Simulation summary

When a Si-on-P substitution (Si(P)) (site 1 of 2) in Al₅P₂As₂Sb in Imm2, No. 44 (1 in 6) is calculated with PBEsol (remark: doubtful), the net μ_spin per cell is 0.436 μB and the maximum local spin moment is 0.049 μB. When SnPb2GeSe4 in P4/mmm is calculated with r²SCAN, the Debye temperature Θ_D from the average sound velocity is 236.8 K.